Calculations on rhombohedral CeZrO2S2 (R3m) with PBE+D3(BJ) yield an average volume per atom of 18.1 Å³ per atom.
Calculations on a neutral Ga vacancy in cubic Al3GaP4 (P-43m) (32-atom supercell, elemental reference states) with PBE yield a formation enthalpy of 4.64 eV.
Calculations on monoclinic In4Al3GaS4Se4 (Pm) with PBE+D3(BJ) yield a ΔHf of -0.62 eV per atom.
With PBE, we obtain for a neutral Si vacancy in Cr3Si-type Mo3Si (32-atom host supercell) a D(E) averaged from about 0.4 eV below to about 0.4 eV above EF of 0.496 states/eV per atom.
Calculations on cubic BaF2(111) (Fm-3m) (slab thickness = 10.8 Å) with PBE yield an E_vac − E_VBM of 7.24 eV.
With PBE+D3, we obtain for Ga2TeSe (P3m1) an electron band mass of 0.08 mₑ.
Calculations on the (11-20) surface of Si3CGe2 (P3m1) (3.6 Å film) with PBE yield a conduction band minimum below the vacuum level of 4.19 eV.
Calculations on a neutral P vacancy (site 1 of 5) in InAl6P5As2 (Imm2) (28-atom cell) with PBEsol yield an average outward breathing displacement of the defect's nearest neighbours of -0.118 Å and a largest displacement of a host atom of 0.763 Å.
With PBEsol+D3, we obtain for orthorhombic Mg2SnO4(100) (Pbam) (slab thickness = 7.8 Å) an E_vac − E_VBM of 6.46 eV.
Calculations on orthorhombic HfTa2C3 (Immm) with LDA yield a D(E) averaged from about 0.4 eV below to about 0.4 eV above EF of 0.268 states/eV per atom.
With HSE06@PBE, we obtain for tetragonal CsRbCl2(110) (P4/mmm) (slab thickness = 6.7 Å) a calculated Eg of 5.77 eV.
With PBE, we obtain for rhombohedral MgAl2N2(11-20) (R-3m) (slab thickness = 7.6 Å) an average nearest-neighbor distance of 1.928 Å, a distance between the top and bottom atomic planes of the slab of 6.057 Å and a smallest interatomic separation of 1.816 Å.
Calculations on trigonal InAl3N4(11-20) (P3m1) (slab thickness = 8.0 Å) with HSEsol yield a calculated Eg of 2.51 eV.
With optB88-vdW, we obtain for a P-on-Se substitution in monoclinic ZrSnS2Se2 (P2/m) (25% P-doped) (remark: doubtful) a D(E) averaged from about 0.4 eV below to about 0.4 eV above EF of 0.349 states/eV per atom.
With PBEsol, we obtain for rhombohedral MgTiO3 (R32) an ε(0) of 52.6. Measurements on MgTiO3 (R-3) find a static permittivity of 17.
With revPBE, we obtain for monoclinic Li3InCo2O6 (C2/m) an average volume per atom of 9.6 Å³ per atom.
Calculations on tetragonal PdPb2(101) (I4/mcm) (slab thickness = 4.5 Å) with r2SCAN yield a D(E) averaged from about 0.2 eV below to about 0.2 eV above EF of 0.467 states/eV per atom.
With HSEsol, we obtain for zinc blende CdTe a calculated Eg of 1.29 eV. When it is measured, the band gap is 1.5 eV (zinc blende).
Calculations on a neutral S self-interstitial in 6H-ZnS (36-site supercell, μ_Zn at the Zn-rich limit) with PBE yield a formation enthalpy of 3.95 eV.
With r²SCAN+D3(BJ), we obtain for a sheet of Pt2SSe3 (P2/m) (1 layer) a conduction band minimum below the vacuum level of 4.42 eV.
Calculations on tetragonal ZrSiS(100) (P4/nmm) (slab thickness = 7.0 Å) with r2SCAN yield an E_vac − E_VBM of 4.89 eV.
With MACE-MPA-0+D3(BJ) (machine-learned potential), we obtain for a neutral O interstitial in CaCl2-type SiO2 (Pnnm) (under +0.8% of biaxial strain in the (100) plane, 24-atom cell, O-rich) a formation enthalpy of 5.27 eV.
With PET-MAD-S 1.6 (machine-learned potential), we obtain for trigonal SiGe(11-20) (P3m1) (6.0 Å layer with hydrogen surface passivation) a surface formation energy with respect to the bulk and H2 molecules of 0.320 J/m^2.
With RPBE, we obtain for Si substituting for Al in TlAlF4 (I4/mcm) (1 in 4) an energy of substitution of 4.11 eV.
Calculations on hexagonal RbC8(10-10) (P6/mmm) (slab thickness = 17.1 Å) with LDA yield a D(E) averaged from about 0.2 eV below to about 0.2 eV above EF of 0.430 states/eV per atom.
With PBEsol, we obtain for tetragonal Ba4HfSnPb2O12 (I4/mmm) (remark: doubtful) a directionally averaged hole effective mass (harmonic mean) of 0.700 mₑ.
Calculations on a neutral Mo-on-vanadium antisite defect in hexagonal MoVS2Se2 (P-6m2) (24-atom host supercell) with LDA yield a total spin magnetic moment of the cell of 0.000 μB and a highest spin magnetic moment among all atomic sites of 0.000 μB.
Calculations on a neutral Si vacancy in orthorhombic Sr2Ni2SiGe (Pmm2) (24-atom supercell, elemental reference states) with r2SCAN (remark: doubtful: it includes the strain energy of another functional's geometry) yield a formation enthalpy of 2.14 eV.
With PBE, we obtain for a N-on-O substitution (site 2 of 3) in orthorhombic Nb2O5 (Pbam) (1/20 substitution) a calculated maximum gap around the Fermi energy of 1.554 eV and a calculated energy gap between occupied and unoccupied states of 0.609 eV. When Nb2O5 (phase not stated) is measured, the band gap is 3.4 eV (n-type).
Calculations on GaB3As4 (P-43m) with PET-MAD-S 1.6 (machine-learned potential) yield a ΔHf of -0.02 eV per atom.
Calculations on a neutral Sc-on-Ta antisite defect (site 2 of 2) in monoclinic YScTa2O8 (P2) (24-atom host supercell) with vdW-DF-cx yield a total spin magnetic moment of the cell of 2 μB and a highest spin magnetic moment among all atomic sites of 0.449 μB.
Calculations on tetragonal HfZr2SnO8 (I-4) with SevenNet-l3i5 (machine-learned potential) yield a ΔHf of -2.91 eV per atom.